Computed values

an isolated pair of neutral Mn and Hf atoms, lowest electronic state found, spin-unrestricted | scalar-relativistic r²SCAN | 2M_S at R = 0.7 Å: 1 | 2M_S at R = 0.8 Å: 1 | 2M_S at R = 0.9 Å: 1 | 2M_S at R = 1 Å: 1 | 2M_S at R = 1.1 Å: 1 | 2M_S at R = 1.2 Å: 1
a Si dangling bond (backed by two Si and one Ge) near the interface of nitrided SiO2 on Si0.75Ge0.25(110) strained to Si, 0.6 Å into the Si0.75Ge0.25 from interface 1, total charge 0, reaction: Si• + H2 → Si-H + H | LC-ωPBE (remark: one path at one site in one model; the released atom ends up bonded, not free; an end point may not be fully relaxed; more than one step, with one saddle converged; the same calculation in HSE06 missed its lab check) | activation energy of the forward reaction: 0.98 eV
Si DB with Si_2O backbonding near the interface of HfO2/SiO2/Si(001), 0.6 Å into the Si from interface 1, the upper (001) face of Si against SiO2, total charge 0, reaction: Si-H → bare Si + H in a nearby bond | RPBE (remark: one path at one site in one model; the products have a lower arrangement; the same calculation in HSE06 missed its lab check) | Ea,rev: 0.62 eV | energy of reaction (final minus initial state): 2.22 eV
MoAl3 (C2/m) | RPBE//rev-vdW-DF2 | ΔEf: -0.31 eV per atom
amorphous Si3N4 film surface with NH2 and NH site densities of 4.3 and 4.3 nm⁻², respectively, Mo(CO)6 adsorbed on a full inhibitor layer of benzenethiol (bound by PhSH + NH2* → C6H5S* + NH3; 3.4 per nm²), surface cell area 1.16 nm² | rev-vdW-DF2//r²SCAN+rVV10 (remark: not checked against measurements; one patch of a glass that a learned potential made; the slab has a lower form) | ΔE_ads for the molecularly adsorbed state (negative = stable): -0.37 eV
free-standing (100) slab of nonpolar orthorhombic (Pbcn) ZrO2 with 6 cation layers, hkl for a 5.0 × 5.6 × 5.2 Å cell, ε_biax = -1.5%, bare | r²SCAN+rVV10 (remark: not checked against measurements; the Pbcn crystal isn't quite a minimum; the film left that phase as it relaxed, and what it became depends on the search) | mean cation–anion bond length in cation layer 1 (numbered from the surface, average of the two faces): 2.088 Å | mean cation–anion bond length in cation layer 2 (numbered from the surface, average of the two faces): 2.141 Å | mean cation–anion bond length in cation layer 3 (numbered from the surface, average of the two faces): 2.144 Å
bare Mo(110), reaction AlMe2(OiPr) → AlMe2* + OiPr* (AlMe2(OiPr) = isopropoxodimethylaluminium), 1.12 nm² cell | optB88-vdW//r²SCAN+rVV10 (remark: not checked against measurements; other bonds change too) | reaction energy to the adsorbed products, relative to the separated reactants: -2.47 eV
H at the Σ5 (210)[001] symmetric tilt grain boundary in fcc Rh, interstitial, 1.24 solute atoms/nm² | r²SCAN + Landauer transport (remark: this method missed its lab check on pure metals' clean boundaries; may not be converged) | added area-specific resistance vs. the undoped boundary: -0.001 fΩ m² | ASR (area-specific resistance): 0.308 fΩ m² | average electron reflection coefficient: 42.0 % | areal Landauer conductance: 1.366 ×10¹⁵ S/m²
Ar + Ge system (two neutral atoms in free space), Φ = V/VC, with VC the bare-nucleus Coulomb repulsion, lowest electronic state found | scalar-relativistic r²SCAN (remark: not checked against measurements) | V(r)/[Z₁Z₂e²/(4πε₀r)] at a separation of 0.5 Å: 0.0676 | V(r)/[Z₁Z₂e²/(4πε₀r)] at a separation of 0.6 Å: 0.0440 | V(r)/[Z₁Z₂e²/(4πε₀r)] at a separation of 0.7 Å: 0.0300 | V(r)/[Z₁Z₂e²/(4πε₀r)] at a separation of 0.8 Å: 0.0216 | V(r)/[Z₁Z₂e²/(4πε₀r)] at a separation of 0.9 Å: 0.0161 | V(r)/[Z₁Z₂e²/(4πε₀r)] at a separation of 1 Å: 0.0120
reaction of adsorbed Al(N(CH3)2)2 with adsorbed TiF4 to form adsorbed Al(N(CH3)2)2F and TiF3 on the Al-terminated (110) surface of γ-TiAl | harmonic transition-state theory on r²SCAN+rVV10//rev-vdW-DF2 (remark: the same calculation in rev-vdW-DF2 missed its lab check on barriers; the energy of spin polarization is rev-vdW-DF2's; the slab's lower magnetic state isn't used) | log10 of the reverse rate constant in s⁻¹ at 300 °C, per site at unit coverages: 12.2
tin incorporated at one Si lattice site 3.1 Å beneath the PtSi(011) surface (Si-terminated), indexed with b < a < c | rev-vdW-DF2 | height h of Sn above the top atoms of the bare surface: -2.90 Å | deviation of the tin atom from the regular lattice position: 0.16 Å | shortest d(Sn–Pt): 2.58 Å | shortest d(Sn–Si): 3.00 Å | Bader effective charge of Sn: 0.94 e | largest atomic displacement in the host lattice: 0.36 Å
bare Pnma-NiSi(010) (shortest cell edge along b), surface Ni atom (bonded to 4 Si, and to C of the adsorbate; 0.3 Å above the adsorbate-free surface's top heavy atom) beside reacted Ni(CO)4 (split into C3NiO3 (on Ni and Si) and CO (on Ni)), coverage = 0.89/nm2 | RPBE ΔSCF on r²SCAN+rVV10 geometries (remark: its lab check passed, but had no case like this; the thin slab distorts; the surface is metastable, as it has a lower form; its calibration, in a metal, may not carry over; other products may be lower) | Ni 2p3/2 BE (vs. EF, one-point calibration to experiment): 853.62 eV
amorphous In-Ga-Zn oxide (In:Ga:Zn = 2:3:1), O atom (bonded to 1 In and 2 Ga; 3.30 Å from the defect) at an O vacancy holding one H (charge -1; as H on metal; the missing O was bonded to 1 In and 2 Ga; nearest metals Ga at 1.6 Å, Ga at 2.2 Å, In at 2.5 Å, Ga at 2.7 Å and Ga at 3.5 Å) | HSE06 on r²SCAN geometries (remark: such values missed their lab check; a learned potential made the glass; it may ionize in a larger cell; metals trap two of the electrons, and in HSE06 such forms are almost never as stable as charge +1) | nuclear quadrupole coupling constant C_Q of ¹⁷O: -3.72 MHz
[CrF2(H2O)4]⁺(aq) = [CrF2(OH)(H2O)3](aq) + H⁺(aq) | r²SCAN-D4/SMD//B3LYP-D4 with 12 explicit outer waters (remark: the same calculation in ωB97M-V/SMD missed its lab check; the method's mean absolute error on like measurements is 2.6 log units) | pK_a at 25 °C: 1.4
O vacancy near the o-Hf0.5Zr0.5O2(100)/a-Al2O3 interface, 0.7 Å into the amorphous Al2O3 from interface 1, total charge +2, reaction: H in the O vacancy + H on a nearby anion → the vacancy + H2 | HSE06 (remark: one path at one site in one model; not checked against measurements) | Ea,rev: 0.21 eV
reaction Rh(Cp)* → Rh* + (Cp)* on Si-terminated MnP-type RhSi(011) (axes b < a < c) | r²SCAN+rVV10//rev-vdW-DF2 (remark: the same calculation in rev-vdW-DF2 missed its lab check; DFT didn't follow the whole path) | activation energy (Ea) relative to the adsorbed reactant state: 1.95 eV